tetragonal Ta$_{2}$MoGa (space group P4/mmm) by LDA => density of states within about 0.2 eV of the Fermi energy 0.630 states/eV per atom
rhombohedral PdZrF$_{6}$ (space group R-3) by EV93 => density of states within about 0.2 eV of the Fermi energy 0.898 states/eV per atom
tetragonal MoAu$_{6}$Al (space group P4/mmm) by r2SCAN (remark: not the ground state) => density of states within about 0.2 eV of the Fermi energy 0.406 states/eV per atom, degree of spin polarisation around E$_{F}$ -28.06 %, max. atomic spin moment m$_{s}$ 2.705 μ_B
hexagonal Pd$_{2}$Ni$_{3}$In$_{3}$ (space group P-62m) by AM05 => density of states within about 0.2 eV of the Fermi energy 0.509 states/eV per atom
ZnTe (space group P63/mmc) by mTASK => density of states within about 0.2 eV of the Fermi energy 0.214 states/eV per atom, mean magnitude of the group velocity on the Fermi surface 5.060 10⁵ m/s
ScGaB2N4 (space group Cmmm) by HLE17 => density of states within about 0.2 eV of the Fermi energy 0.202 states/eV per atom
cubic CuPbBi (space group F-43m) by PBEsol => density of states within about 0.2 eV of the Fermi energy 0.340 states/eV per atom, mean magnitude of the group velocity on the Fermi surface 5.991 10⁵ m/s, G$_{VRH}$ 14.75 GPa, Young's modulus E in the Hill approximation 41.07 GPa, C$_{11}$ 114.7 GPa, C$_{12}$ 37.94 GPa
trigonal Zr$_{6}$CO$_{2}$ (space group P-31m) by PBEsol => density of states within about 0.2 eV of the Fermi energy 0.920 states/eV per atom, G$_{VRH}$ 69.12 GPa, Young's modulus E in the Hill approximation 182.7 GPa, C$_{11}$ 279.5 GPa, C$_{12}$ 120.4 GPa, C$_{13}$ 112.8 GPa
rhombohedral W$_{2}$TiSi$_{2}$C$_{5}$ (space group R3m), +2% strain applied along the [0001] axis by MS1 => density of states within about 0.2 eV of the Fermi energy 0.329 states/eV per atom
Al2GaInN3P (space group Pm) by WC => density of states within about 0.2 eV of the Fermi energy 0.062 states/eV per atom
orthorhombic AuCu$_{2}$In (space group Pmmm), lattice parameters set to AuAg$_{2}$In values by LDA => density of states within about 0.2 eV of the Fermi energy 0.325 states/eV per atom, mean magnitude of the group velocity on the Fermi surface 10.86 10⁵ m/s
1T-TaSe$_{2}$ (space group P-3m1), +2% strain applied along the [1-100] axis by vdW-DF3-opt2 => density of states within about 0.2 eV of the Fermi energy 0.537 states/eV per atom, mean magnitude of the group velocity on the Fermi surface 5.116 10⁵ m/s, E$_{strain}$ 3.268 meV atom⁻¹, uniaxial stress (tension positive) 2.449 GPa